Computed values

Formula	Symmetry	Case	Functional	Remark	Result	experiment
CsLaSe2	R-3m	-	DD-r²SCANH with spin-orbit coupling	-	DD-r²SCANH direct–fundamental gap difference Eg,dir − Eg 0.32 eV	-
HoTiSi	P4/nmm	-	r2SCAN meta-GGA	-	atomic volume 20 Å³ per atom	-
Ba4Hg5O8I2	P-1	-	r2SCAN meta-GGA	-	atomic volume 25 Å³ per atom	-
As2HfK2	Ibam	-	HSE06 hybrid DFT	-	calculated minimum vertical gap between the valence and conduction bands 1.26 eV	-
CrPdAs	P-62m	-	DFT (PBE)	-	mass per unit volume 8.22 g/cm^3; energy relative to the most stable decomposition products 63 meV/atom; cohesion energy 3.79 eV/atom; density of states at the Fermi level 0.21 per eV per atom	-
CrRuCl6	R-3	-	r²SCAN+U	the magnetic order is undecided	magnetization M 0.2 μB per atom	-
CuAu-ordered GaAlAs2	P-4m2	-	evGW0 from r²SCAN	-	minimum direct band gap (evGW0) 2.19 eV	-
Mo3Si8W	C222	-	r2SCAN meta-GGA	-	mass per unit volume 7.22 g/cm^3; energy relative to the most stable decomposition products 27 meV/atom; cohesion energy 5.59 eV/atom; density of states at the Fermi level 0.02 per eV per atom	-
Cs2K2Ni3F10	I4/mmm	-	r²SCAN+U	-	ΔHf -2.6 eV/atom	-
CdHgPb2Sr4	P4/mmm	-	r2SCAN meta-GGA	-	ΔHf -0.7 eV/atom	-
LaPtCd2	Cmcm	compare: mixture	DFT-LDA	-	LDA equilibrium volume 21.82 Å³ per atom; formation energy in the local density approximation -0.690 eV/atom	-
Mg2O6OsSc	R3	-	r2SCAN meta-GGA	-	magnetization M 0.0 μB per atom	-
Pt2S4Zr	I41/a	-	r2SCAN meta-GGA	-	bulk modulus 127 GPa	-
tetragonal GdSi2	-	-	r2SCAN meta-GGA	-	magnetization M 0.0 μB per atom	-
MgO6V2	C2/c	-	r2SCAN meta-GGA	-	ΔHf -2.7 eV/atom	MgO6V2 (C2/m): formation enthalpy = -526.19 kcal/mol (298 K)
F6MnNi	C2/m	-	r²SCAN+U	-	atomic volume 12 Å³ per atom	-